Calculated properties

When the (112) surface of Pd5InAs [P4/mmm] is calculated with RPBE, the adsorption energy of O by RPBE is 1.496 eV, the adsorption energy of OOH by RPBE is 3.78 eV and the adsorption energy of O less that of OOH by RPBE is -2.28 eV. We ran RPBE on Cu2PtSc (112) [I4/mmm] and found that its adsorption energy of O by RPBE is -1.111 eV, its adsorption energy of OOH by RPBE is 2.63 eV and its adsorption energy of O less that of OOH by RPBE is -3.75 eV. When ZnNdAsO (102) [P4/nmm] is calculated with RPBE, the adsorption energy of O by RPBE is 0.43 eV, the adsorption energy of CO by RPBE is -0.22 eV and the adsorption energy of O less that of CO by RPBE is 0.65 eV. When Fe4Mn (001) [Fmmm] is calculated with RPBE, the adsorption energy of O by RPBE is -1.48 eV, the adsorption energy of C by RPBE is 1.68 eV and the adsorption energy of C less that of O by RPBE is 3.163 eV. We ran RPBE on eta-Ta2N3 (013) (slab: large) and found that its adsorption energy of O by RPBE is 0.077 eV. When the (010) surface of Pd13Te2 [P-1] is calculated with RPBE, the adsorption energy of O by RPBE is 1.538 eV, the adsorption energy of OOH by RPBE is 3.87 eV and the adsorption energy of O less that of OOH by RPBE is -2.33 eV. We ran RPBE on PtLuP (10-11) [P-6m2] and found that its adsorption energy of O by RPBE is -0.79 eV, its adsorption energy of C by RPBE is 2.84 eV and its adsorption energy of C less that of O by RPBE is 3.625 eV. When the (112) surface of TiCo2B4 [Immm] is calculated with RPBE, the adsorption energy of O by RPBE is -1.11 eV, the adsorption energy of C by RPBE is 2.27 eV and the adsorption energy of C less that of O by RPBE is 3.383 eV. We ran RPBE on GaSc3N (100) [Pm-3m] and found that its adsorption energy of O by RPBE is -3.44 eV. We ran RPBE on RbZn11 [I41/amd] (remark: relaxed again to a volume 11% larger than its try's) and found that its adsorption energy of O by RPBE is -0.03 eV, its adsorption energy of CO by RPBE is -0.31 eV and its adsorption energy of O less that of CO by RPBE is 0.28 eV. We ran RPBE on PdGeS (010) [Pca2_1] and found that its adsorption energy of O by RPBE is 1.759 eV, its adsorption energy of OOH by RPBE is 4.61 eV and its adsorption energy of O less that of OOH by RPBE is -2.85 eV. We ran RPBE on the (001) surface of CuPbAs [P4/nmm] (slab: large) and found that its adsorption energy of O by RPBE is 1.04 eV, its adsorption energy of OOH by RPBE is 3.41 eV and its adsorption energy of O less that of OOH by RPBE is -2.37 eV. We ran RPBE on HgPd5Se (001) [P4/mmm] and found that its adsorption energy of O by RPBE is 1.664 eV, its adsorption energy of OOH by RPBE is 4.16 eV and its adsorption energy of O less that of OOH by RPBE is -2.50 eV. We ran RPBE on NaCl-type hafnium carbide (100) and found that its adsorption energy of O by RPBE is 0.126 eV. We ran RPBE on Al3Fe3Si2 (10-1) [P-1] and found that its adsorption energy of O by RPBE is -1.43 eV, its adsorption energy of N by RPBE is -0.80 eV and its adsorption energy of N less that of O by RPBE is 0.622 eV. We ran RPBE on AgIrSc2 (110) [Fm-3m] (slab: large) and found that its adsorption energy of O by RPBE is -2.05 eV. We ran RPBE on Hf4ScN5 [Immm] and found that its adsorption energy of O by RPBE is -1.191 eV. When GaCu2Fe2 (01-15) [R-3m] (slab: large) is calculated with RPBE, the adsorption energy of O by RPBE is -0.371 eV. When the (001) surface of BaAu11Zn [C2/m] is calculated with RPBE, the adsorption energy of O by RPBE is 1.38 eV, the adsorption energy of C by RPBE is 4.13 eV and the adsorption energy of C less that of O by RPBE is 2.75 eV. When Cu2SeCl (101) [I-42d] is calculated with RPBE (remark: relaxed again to a c axis 10% longer than its try's), the adsorption energy of O by RPBE is 2.01 eV, the adsorption energy of CO by RPBE is -0.53 eV and the adsorption energy of O less that of CO by RPBE is 2.54 eV. When Hf6C5 [C2/m] is calculated with RPBE, the adsorption energy of O by RPBE is -2.899 eV. When GaNi3Nd4 (001) [Pmm2] is calculated with RPBE, the adsorption energy of O by RPBE is -1.54 eV, the adsorption energy of C by RPBE is 1.98 eV and the adsorption energy of C less that of O by RPBE is 3.51 eV. We ran RPBE on Co4Fe (310) [I4/m] and found that its adsorption energy of O by RPBE is -0.349 eV. We ran RPBE on PdCeAs (10-12) [P6_3/mmc] and found that its adsorption energy of O by RPBE is -1.86 eV, its adsorption energy of CO by RPBE is -1.13 eV and its adsorption energy of O less that of CO by RPBE is -0.74 eV. We ran RPBE on MgCu2 [Fd-3m] (remark: −0.55 eV and −0.52 eV on other faces) and found that its adsorption energy of O by RPBE is -0.84 eV. When the (021) surface of HfAu3 [Pmmn] is calculated with RPBE, the adsorption energy of O by RPBE is -0.69 eV, the adsorption energy of OH by RPBE is -1.58 eV and the adsorption energy of O less that of OH by RPBE is 0.89 eV.